DFT results

FeNiB2 [Imma] (+3% biaxial strain in the (001) plane) was studied in SevenNet-l3i5 (machine-learned potential), where its strain energy equals 14.02 meV atom⁻¹ and its average in-plane stress (tensile positive) equals 9.300 GPa.

AlNbN2 [P-3m1] ((0001)-plane biaxial strain: +2.4%) was studied in LDA, where its N(E) within ~0.2 eV of E_F equals 0.286 states/eV per atom, its mean Fermi velocity ⟨v_F⟩ equals 4.404 10⁵ m/s, its strain energy equals 21.35 meV atom⁻¹ and its average in-plane stress (tensile positive) equals 14.63 GPa.